Calculated properties

Ni-Pt-Zn compound Ni<sub>4</sub>PtZn<sub>5</sub> [P4/mmm, no. 123] by DFT-r2SCAN -> interband part of Im ε(ω) at a photon energy of 0.5 eV 38, interband part of Im ε(ω) at a photon energy of 0.75 eV 23, interband part of Im ε(ω) at a photon energy of 1 eV 22, interband part of Im ε(ω) at a photon energy of 1.25 eV 22, interband part of Im ε(ω) at a photon energy of 1.5 eV 20, interband part of Im ε(ω) at a photon energy of 2 eV 13